{"formula": "the gas-phase dissociation Sn(vinyl)4⁻ → Sn(vinyl)3 + C2H3⁻", "xc": "ωB97M-V//ωB97X-D3(BJ)", "remark": "not checked against measurements; the ion is at best metastable", "dissociation energy at 0 K [eV]": 2.18}
{"formula": "the gas-phase dissociation VMe4⁻ → VMe3⁻ + CH3", "xc": "ωB97M-V//ωB97X-D3(BJ)", "remark": "not checked against measurements", "dissociation energy at 0 K [eV]": 2.73}